Simulation summary

Formula  Space group  Case  Theory  Result
InAuNiSn  P3m1  neutral Sn vacancy (site 3 of 3), 36-atom cell  DFT-r2SCAN  electronic density of states near the Fermi level (within about 0.4 eV) 0.454 states/eV per atom
hexagonal Ta₃ZnC₂  P6₃/mmc  substitutional B on the C site, 1 in 16  TM  electronic density of states near the Fermi level (within about 0.4 eV) 0.376 states/eV per atom
Sc3GaO  Pmmm  -  DFT-HSE06  electronic density of states near the Fermi level (within about 0.4 eV) 0.393 states/eV per atom; G_Hill 31.34 GPa; isotropic Young's modulus in the Voigt–Reuss–Hill (VRH) scheme 85.10 GPa; Voigt-Reuss-Hill Poisson ratio ν_VRH 0.358; aggregate compressional wave velocity VP 5.702 km s⁻¹; transverse sound velocity vt of the polycrystalline aggregate 2.685 km s⁻¹
tetragonal Fe₄Co₇Pt₃  P4mm  substitutional Ag on the Fe site (site 1 of 4), 25% Ag  PBEsol+SOC  electronic density of states near the Fermi level (within about 0.4 eV) 1.050 states/eV per atom; total spin magnetic moment of the cell 21.75 Bohr magnetons; maximum spin magnetic moment on a single atom 2.709 Bohr magnetons; largest orbital moment magnitude on any atom 0.114 Bohr magnetons